Crystal & Space group & Method & Remark & Result \\
\hline
BaAl$_2$TiO$_6$ & R$\bar{3}$ & rigid-ion Morse (force field) & - & shear modulus (VRH average) 43.51 GPa; Young's modulus (Voigt–Reuss–Hill average) 113.6 GPa; C11 260.5 GPa; C12 97.63 GPa; C13 36.40 GPa; C33 113.2 GPa \\
ZrMn$_2$S$_6$ & P$\bar{3}$m1 & rVV10 & - & shear modulus (VRH average) 25.97 GPa; Young's modulus (Voigt–Reuss–Hill average) 63.88 GPa; C11 133.5 GPa; C12 29.05 GPa; C13 13.96 GPa; C33 38.97 GPa \\
TlAgS & P$\bar{6}$m2 & MACE-MPA-0 (machine-learned potential) & - & shear modulus (VRH average) 7.64 GPa; Young's modulus (Voigt–Reuss–Hill average) 21.48 GPa; C11 64.28 GPa; C12 56.58 GPa; C13 23.13 GPa; C33 40.05 GPa \\
SnSi2Ge3 & I-4m2 & PET-OMat-S (machine-learned potential) & - & shear modulus (VRH average) 38.99 GPa; Young's modulus (Voigt–Reuss–Hill average) 96.06 GPa; C11 117.2 GPa; C12 21.29 GPa; C13 41.01 GPa; C33 96.53 GPa \\
ordered In$_{0.8}$Ga$_{0.2}$As & I$\bar{4}$ & PET-OMat-S (machine-learned potential) & - & shear modulus (VRH average) 27.07 GPa; Young's modulus (Voigt–Reuss–Hill average) 68.85 GPa; C11 80.23 GPa; C12 31.84 GPa; C13 38.38 GPa; C33 74.99 GPa \\
Sr$_2$Bi$_3$ & Immm & PET-OMat-S (machine-learned potential) & - & shear modulus (VRH average) 12.87 GPa; Young's modulus (Voigt–Reuss–Hill average) 34.28 GPa; ν$_{VRH}$ 0.332; longitudinal wave speed c$_L$ in a polycrystal 2.636 km s⁻¹; transverse elastic wave velocity in the polycrystal 1.322 km s⁻¹; Debye temperature Θ$_D$ from the average sound velocity 133.5 K \\
RbCa2Cl5 & Immm & LDA & - & shear modulus (VRH average) 16.27 GPa; Young's modulus (Voigt–Reuss–Hill average) 42.03 GPa; ν$_{VRH}$ 0.292; longitudinal wave speed c$_L$ in a polycrystal 4.411 km s⁻¹; transverse elastic wave velocity in the polycrystal 2.392 km s⁻¹ \\
Al$_3$AsSb$_2$ & P6$_3$mc & PET-OMat-S (machine-learned potential) & - & shear modulus (VRH average) 30.51 GPa; Young's modulus (Voigt–Reuss–Hill average) 76.75 GPa; C11 95.78 GPa; C12 36.48 GPa; C13 23.81 GPa; C33 115.7 GPa \\
CuAl$_5$ & P2/m & EAM (force field) & - & shear modulus (VRH average) 35.66 GPa; Young's modulus (Voigt–Reuss–Hill average) 94.88 GPa; ν$_{VRH}$ 0.331; longitudinal wave speed c$_L$ in a polycrystal 6.378 km s⁻¹; transverse elastic wave velocity in the polycrystal 3.209 km s⁻¹; Debye temperature Θ$_D$ from the average sound velocity 426.4 K \\
PbMn$_2$O$_6$ & P$\bar{3}$1m & SevenNet-l3i5 (machine-learned potential) & not the ground state & shear modulus (VRH average) 61.67 GPa; Young's modulus (Voigt–Reuss–Hill average) 158.1 GPa; C11 226.4 GPa; C12 95.78 GPa; C13 74.19 GPa; C33 163.8 GPa \\
BaTlO$_6$I & P312 & SevenNet-0 (machine-learned potential) & - & shear modulus (VRH average) 27.51 GPa; Young's modulus (Voigt–Reuss–Hill average) 73.17 GPa; C11 142.1 GPa; C12 84.54 GPa; C13 43.48 GPa; C33 75.14 GPa \\
SrGaAlS4 & P4/nbm & Hartree-Fock & - & shear modulus (VRH average) 20.62 GPa; Young's modulus (Voigt–Reuss–Hill average) 51.24 GPa; C11 47.63 GPa; C12 21.95 GPa; C13 13.49 GPa \\
HfZrMoCu & P4mm & SevenNet-0 (machine-learned potential) & doubtful: it relaxed to a cell whose proportions differ from the given one's by over 8% & shear modulus (VRH average) 16.75 GPa; Young's modulus (Voigt–Reuss–Hill average) 47.71 GPa; C11 164.3 GPa; C12 106.0 GPa; C13 93.79 GPa; C33 98.33 GPa \\
LiScSeTe & P3m1 & PET-MAD-S 1.6 (machine-learned potential) & - & shear modulus (VRH average) 13.28 GPa; Young's modulus (Voigt–Reuss–Hill average) 35.74 GPa; C11 79.64 GPa; C12 22.58 GPa; C13 21.42 GPa; C33 60.89 GPa \\
ZnSbI & Cmcm & rVV10 & - & shear modulus (VRH average) 11.86 GPa; Young's modulus (Voigt–Reuss–Hill average) 30.41 GPa; ν$_{VRH}$ 0.282 \\
CaMg$_5$Sb$_4$ & P$\bar{3}$m1 & PBEsol & - & shear modulus (VRH average) 21.74 GPa; Young's modulus (Voigt–Reuss–Hill average) 55.99 GPa; C11 77.82 GPa; C12 36.15 GPa; C13 23.57 GPa \\
LiPbBr3 & P21/m & SevenNet-0 (machine-learned potential) & - & shear modulus (VRH average) 2.58 GPa; Young's modulus (Voigt–Reuss–Hill average) 6.47 GPa; highest zone-center phonon frequency of the computed cell 321.7 cm-1; ν$_{VRH}$ 0.256; longitudinal wave speed c$_L$ in a polycrystal 1.374 km s⁻¹; transverse elastic wave velocity in the polycrystal 0.787 km s⁻¹ \\
AuSbTe & C2/c & PET-OMat-S (machine-learned potential) & - & shear modulus (VRH average) 19.98 GPa; Young's modulus (Voigt–Reuss–Hill average) 50.07 GPa; ν$_{VRH}$ 0.253; longitudinal wave speed c$_L$ in a polycrystal 2.594 km s⁻¹; transverse elastic wave velocity in the polycrystal 1.492 km s⁻¹; Debye temperature Θ$_D$ from the average sound velocity 163.4 K \\
Ti$_2$NbAl$_3$ & Cmmm & PET-OMAD-S (machine-learned potential) & - & shear modulus (VRH average) 63.95 GPa; Young's modulus (Voigt–Reuss–Hill average) 161.7 GPa; ν$_{VRH}$ 0.264; longitudinal wave speed c$_L$ in a polycrystal 6.535 km s⁻¹; transverse elastic wave velocity in the polycrystal 3.699 km s⁻¹; Debye temperature Θ$_D$ from the average sound velocity 486.4 K \\
PtSeSO8 & Cm & rVV10 & doubtful: it relaxed to a cell whose proportions differ from the given one's by over 8% & shear modulus (VRH average) 10.23 GPa; Young's modulus (Voigt–Reuss–Hill average) 26.41 GPa; highest zone-center phonon frequency of the computed cell 1252 cm-1; energy relative to the composition-weighted average of PtS$_2$O$_8$ and PtSe$_2$O$_8$ in their C2/m forms 2.840 meV/atom; ν$_{VRH}$ 0.291 \\
La$_6$Sn$_3$O$_2$ & I4/mmm & MACE-MPA-0 (machine-learned potential) & - & shear modulus (VRH average) 22.97 GPa; Young's modulus (Voigt–Reuss–Hill average) 59.92 GPa; C11 75.81 GPa; C12 45.51 GPa; C13 31.54 GPa; C33 90.83 GPa \\
CaWS4 & I41/a & PET-MAD-S 1.6 (machine-learned potential) & - & shear modulus (VRH average) 17.03 GPa; Young's modulus (Voigt–Reuss–Hill average) 45.23 GPa; C11 74.33 GPa; C12 32.96 GPa; C13 32.10 GPa; C33 56.06 GPa \\
Cu$_2$MnGeS$_4$ & I$\bar{4}$ & PET-OMat-S (machine-learned potential) & - & shear modulus (VRH average) 28.24 GPa; Young's modulus (Voigt–Reuss–Hill average) 74.88 GPa; highest zone-center phonon frequency of the computed cell 365.4 cm-1; ν$_{VRH}$ 0.326; longitudinal wave speed c$_L$ in a polycrystal 5.149 km s⁻¹; transverse elastic wave velocity in the polycrystal 2.616 km s⁻¹ \\
ordered InP$_{0.5}$As$_{0.5}$ & I$\bar{4}$2d & PET-OMAD-S (machine-learned potential) & - & shear modulus (VRH average) 28.64 GPa; Young's modulus (Voigt–Reuss–Hill average) 74.03 GPa; C11 83.73 GPa; C12 47.20 GPa; C13 47.34 GPa; C33 83.55 GPa \\
Sc3TiIr4 & P4/mmm & MACE-MPA-0 (machine-learned potential) & doubtful: it relaxed to a cell whose proportions differ from the given one's by over 8% & shear modulus (VRH average) 52.04 GPa; Young's modulus (Voigt–Reuss–Hill average) 141.5 GPa; C11 215.9 GPa; C12 146.1 GPa; C13 151.0 GPa; C33 190.0 GPa \\
Cd$_3$Zn$_2$STe$_4$ & Imm2 & PET-OMAD-S (machine-learned potential) & - & shear modulus (VRH average) 16.96 GPa; Young's modulus (Voigt–Reuss–Hill average) 45.33 GPa; ν$_{VRH}$ 0.336; longitudinal wave speed c$_L$ in a polycrystal 3.485 km s⁻¹; transverse elastic wave velocity in the polycrystal 1.732 km s⁻¹; Debye temperature Θ$_D$ from the average sound velocity 186.9 K \\
Sr$_2$Pd$_2$SbAs & C2/m & PET-OMAD-S (machine-learned potential) & - & shear modulus (VRH average) 21.92 GPa; Young's modulus (Voigt–Reuss–Hill average) 58.92 GPa; highest zone-center phonon frequency of the computed cell 232.7 cm-1; energy relative to the composition-weighted average of SrPdSb and SrPdAs in their P63/mmc forms 6.529 meV/atom; ν$_{VRH}$ 0.344; longitudinal wave speed c$_L$ in a polycrystal 3.760 km s⁻¹ \\
NaAlS2 & R-3m & MACE-MPA-0 (machine-learned potential) & - & shear modulus (VRH average) 38.76 GPa; Young's modulus (Voigt–Reuss–Hill average) 95.67 GPa; C11 139.8 GPa; C12 49.46 GPa; C13 20.93 GPa; C33 95.46 GPa \\
ordered AlP$_{0.6}$As$_{0.4}$ & I$\bar{4}$m2 & PET-OMAD-S (machine-learned potential) & - & shear modulus (VRH average) 39.49 GPa; Young's modulus (Voigt–Reuss–Hill average) 101.2 GPa; C11 138.7 GPa; C12 34.67 GPa; C13 59.46 GPa; C33 110.8 GPa \\
Zn$_3$PI$_3$ & Pm & PBEsol & - & shear modulus (VRH average) 15.58 GPa; Young's modulus (Voigt–Reuss–Hill average) 39.61 GPa; ν$_{VRH}$ 0.271; longitudinal wave speed c$_L$ in a polycrystal 3.154 km s⁻¹; transverse elastic wave velocity in the polycrystal 1.769 km s⁻¹ \\
W$_3$Mo$_3$Al$_2$C$_4$ & P$\bar{3}$m1 & PET-OMat-S (machine-learned potential) & - & shear modulus (VRH average) 102.4 GPa; Young's modulus (Voigt–Reuss–Hill average) 265.6 GPa; C11 338.8 GPa; C12 126.5 GPa; C13 175.8 GPa; C33 330.9 GPa \\
NbNi$_2$ & Cmcm & MACE-MPA-0 (machine-learned potential) & - & shear modulus (VRH average) 67.99 GPa; Young's modulus (Voigt–Reuss–Hill average) 179.7 GPa; ν$_{VRH}$ 0.321; longitudinal wave speed c$_L$ in a polycrystal 5.445 km s⁻¹; transverse elastic wave velocity in the polycrystal 2.795 km s⁻¹; Debye temperature Θ$_D$ from the average sound velocity 392.6 K \\